DFT results

monoclinic YScO₂S [P2₁/m] | r2SCAN | pressure derivative of the band gap 4.6 meV/GPa | calculated band-gap deformation potential dE_g/d ln V -0.30 eV | bulk modulus 66.0 GPa
Hf(P2S6)2 [I41/a] | r2SCAN | pressure derivative of the band gap 0.0 meV/GPa | calculated band-gap deformation potential dE_g/d ln V 0.00 eV | calculated volume deformation potential of the minimum direct band gap -0.46 eV | bulk modulus 23.7 GPa
monoclinic potassium lead chloride [P2₁/c] | r²SCAN+rVV10 | pressure derivative of the band gap -23.4 meV/GPa | calculated band-gap deformation potential dE_g/d ln V 0.67 eV | calculated volume deformation potential of the minimum direct band gap 0.90 eV | bulk modulus 28.8 GPa
orthorhombic MnSe₂O₅ [Pbcn] | r²SCAN+U | pressure derivative of the band gap -99.2 meV/GPa | calculated band-gap deformation potential dE_g/d ln V 5.77 eV | calculated volume deformation potential of the minimum direct band gap 5.66 eV | d ln μ/d ln V of the magnetic moment μ 0.03 | bulk modulus 58.1 GPa
C8H8CuN2O6 [P21/c] | r²SCAN+rVV10 | pressure derivative of the band gap -43.4 meV/GPa | calculated band-gap deformation potential dE_g/d ln V 0.63 eV | calculated volume deformation potential of the minimum direct band gap 0.63 eV | bulk modulus 14.6 GPa
monoclinic C₁₄H₈Cl₂O₂ [P2/c] | r²SCAN+rVV10 | pressure derivative of the band gap -41.5 meV/GPa | calculated band-gap deformation potential dE_g/d ln V 0.50 eV | calculated volume deformation potential of the minimum direct band gap 0.50 eV | bulk modulus 12.1 GPa
tetragonal Ba₄Sm₂Cu₂O₉ [P4̄n2] | r2SCAN (remark: 4f levels left out; 4f moments left out) | pressure derivative of the band gap 4.2 meV/GPa | calculated band-gap deformation potential dE_g/d ln V -0.40 eV | calculated volume deformation potential of the minimum direct band gap -0.41 eV | d ln μ/d ln V of the magnetic moment μ -0.20 | bulk modulus 94.9 GPa
cubic K₂NaYF₆ [Fm3̄m] | r2SCAN | pressure derivative of the band gap 104 meV/GPa | calculated band-gap deformation potential dE_g/d ln V -4.40 eV | calculated volume deformation potential of the minimum direct band gap -4.40 eV | bulk modulus 42.2 GPa
monoclinic titanium(III) fluoride [C2/c] | r²SCAN+U | pressure derivative of the band gap 88.5 meV/GPa | calculated band-gap deformation potential dE_g/d ln V -0.96 eV | calculated volume deformation potential of the minimum direct band gap -2.06 eV | d ln μ/d ln V of the magnetic moment μ 0.06 | bulk modulus 10.8 GPa
rhombohedral Sn₃(PO₄)F₃ [R3] | r2SCAN | pressure derivative of the band gap -51.7 meV/GPa | calculated band-gap deformation potential dE_g/d ln V 0.90 eV | calculated volume deformation potential of the minimum direct band gap 2.79 eV | bulk modulus 17.3 GPa
half-Heusler TiRhSb [F4̄3m] | r2SCAN | pressure derivative of the band gap 4.1 meV/GPa | calculated band-gap deformation potential dE_g/d ln V -0.64 eV | calculated volume deformation potential of the minimum direct band gap -2.11 eV | bulk modulus 155 GPa
hexagonal Rb₂Mo₃O₉(SeO₃) [P6₃] | r2SCAN | pressure derivative of the band gap -8.9 meV/GPa | calculated band-gap deformation potential dE_g/d ln V 0.33 eV | calculated volume deformation potential of the minimum direct band gap 0.34 eV | bulk modulus 36.8 GPa
tetragonal La₂Hf₂O₅S₂ [I4/mmm] | r2SCAN | pressure derivative of the band gap -16.8 meV/GPa | calculated band-gap deformation potential dE_g/d ln V 2.18 eV | calculated volume deformation potential of the minimum direct band gap 2.17 eV | bulk modulus 130 GPa
La6WO12 [R-3] | r2SCAN | pressure derivative of the band gap -12.9 meV/GPa | calculated band-gap deformation potential dE_g/d ln V 1.70 eV | calculated volume deformation potential of the minimum direct band gap 1.26 eV | bulk modulus 132 GPa
rhombohedral La₄Ge₃S₁₂ [R3c] | r2SCAN | pressure derivative of the band gap 3.8 meV/GPa | calculated band-gap deformation potential dE_g/d ln V -0.20 eV | calculated volume deformation potential of the minimum direct band gap -0.44 eV | bulk modulus 52.3 GPa
tetragonal Sr₅As₃F [I4/mcm] | r²SCAN+rVV10 | pressure derivative of the band gap 53.9 meV/GPa | calculated band-gap deformation potential dE_g/d ln V -2.30 eV | calculated volume deformation potential of the minimum direct band gap -2.30 eV | bulk modulus 42.7 GPa
tetragonal Mg₂ZrS₄ [P4₁22] | r2SCAN | pressure derivative of the band gap -14.3 meV/GPa | calculated band-gap deformation potential dE_g/d ln V 1.02 eV | calculated volume deformation potential of the minimum direct band gap 1.02 eV | bulk modulus 71.1 GPa
monoclinic In₂CrZr₂S₆ [C2/m] | r2SCAN | pressure derivative of the band gap -53.0 meV/GPa | calculated band-gap deformation potential dE_g/d ln V 2.01 eV | calculated volume deformation potential of the minimum direct band gap 2.56 eV | d ln μ/d ln V of the magnetic moment μ 0.19 | bulk modulus 37.9 GPa
monoclinic C₁₄H₁₄CdN₂O₅S₂ [C2/c] | r²SCAN+rVV10 | pressure derivative of the band gap -67.9 meV/GPa | calculated band-gap deformation potential dE_g/d ln V 1.21 eV | calculated volume deformation potential of the minimum direct band gap 1.24 eV | bulk modulus 17.8 GPa
triclinic NaBaP₃O₉·3H₂O [P1̄] | r2SCAN | pressure derivative of the band gap 95.2 meV/GPa | calculated band-gap deformation potential dE_g/d ln V -2.73 eV | calculated volume deformation potential of the minimum direct band gap -2.62 eV | bulk modulus 28.6 GPa
orthorhombic Sr₃Co₂O₅Cl₂ [Imm2] | r²SCAN+U | pressure derivative of the band gap 6.9 meV/GPa | calculated band-gap deformation potential dE_g/d ln V -0.43 eV | calculated volume deformation potential of the minimum direct band gap -0.18 eV | d ln μ/d ln V of the magnetic moment μ 0.08 | bulk modulus 62.4 GPa
Zn2V3O8 [P63mc] | r²SCAN+U | pressure derivative of the band gap -6.6 meV/GPa | calculated band-gap deformation potential dE_g/d ln V 1.06 eV | calculated volume deformation potential of the minimum direct band gap 1.29 eV | d ln μ/d ln V of the magnetic moment μ 0.25 | bulk modulus 160 GPa
BiSiTe3 [R-3] | r²SCAN+rVV10 | pressure derivative of the band gap -142 meV/GPa | calculated band-gap deformation potential dE_g/d ln V 2.93 eV | calculated volume deformation potential of the minimum direct band gap 2.93 eV | bulk modulus 20.7 GPa
tetragonal cuprous sulfide [P4₃2₁2] | r2SCAN | pressure derivative of the band gap 30.0 meV/GPa | calculated band-gap deformation potential dE_g/d ln V -3.04 eV | calculated volume deformation potential of the minimum direct band gap -4.05 eV | bulk modulus 102 GPa